First-principles data

Within r²SCAN+SOC, a substitutional B impurity at the Sn site (BSn) in chalcopyrite zinc tin phosphide (1 out of 10) (remark: doubtful: it includes the strain energy of another functional's geometry) is found to have a substitution energy of 1.27 eV.